crystal	system	functional	remark	transition-state energy relative to the gas-phase reactant [eV]
the reaction (CH3)2NNH2* → CH3N(CH2)NH2* + H* on Ru(0001) precovered with 1.9 (Cp) per nm²	1.59 nm² cell	r2SCAN+rVV10//rev-vdW-DF2	the same calculation in rev-vdW-DF2 missed its lab check on clean surfaces' barriers; any barrier to entering the layer is left out	-0.82